The Pt_Co defect (4-fold site) in hexagonal Co6FeP4 (space group P-6m2) (1-in-18 replacement) was studied in SevenNet-l3i5 (machine-learned potential) (remark: not the ground state), where its substitution energy equals 0.30 eV.
C substituting for N in Zr4PN2 (space group Cmcm) (1 in 8) was studied in r2SCAN+D3(BJ), where its substitution energy equals 1.58 eV.
Within rev-vdW-DF2, the In_Sn defect in trigonal SnHfTe4 (space group P3m1) (1-in-4 replacement) is found to have a substitution energy of -0.03 eV.
Within r2SCAN, the Hf_La defect in trigonal Al6Zn3La2 (space group P31m) (1-in-6 replacement) is found to have a substitution energy of 2.01 eV.
Within r2SCAN, the Li_Ag defect in orthorhombic Zn3AgBa2 (space group Fmmm) (1-in-4 replacement) is found to have a substitution energy of 0.58 eV.
The Ge_In defect in monoclinic InPt3 (space group C2/m) (1-in-8 replacement) was studied in PET-MAD-S 1.6 (machine-learned potential), where its substitution energy equals 0.91 eV.
The Na_Ca defect in cubic TlCa3N (space group Pm-3m) (1-in-24 replacement) was studied in LDA (remark: doubtful: it includes the strain energy of another functional's geometry), where its substitution energy equals 1.49 eV.
Within r2SCAN, the Cu_Cd defect in tetragonal Hg2CdMgSe4 (space group I-42m) (1-in-4 replacement) is found to have a substitution energy of 1.72 eV.
The In_Al defect in orthorhombic AlAu2Ca (space group Pnma) (1-in-8 replacement) was studied in PBEsol, where its substitution energy equals 0.52 eV.
Within MACE-MPA-0+D3(BJ) (machine-learned potential), the Bi_Se defect (site 1 of 3) in a sheet of PtHf2S3Se3 (1-in-9 replacement) is found to have a substitution energy of 0.93 eV.
Within PBEsol, the Sb_Sn defect in cubic SnTi3 (space group Pm-3m) (1-in-8 replacement) is found to have a substitution energy of -0.24 eV.
Within vdW-DF3-opt2, the Cd_Pd defect (site 4 of 4) in triclinic Pd7Sc3 (space group P-1) (1-in-21 replacement) (remark: doubtful: it includes the strain energy of another functional's geometry) is found to have a substitution energy of 0.56 eV.